1. RbAlBrCl5 (P1): r2SCAN+D3(BJ)-ATM (remark: doubtful: it includes the strain energy of another functional's geometry) mixing enthalpy with respect to P1 RbAlBr6 and P1 RbAlCl6 -56.72 meV atom⁻¹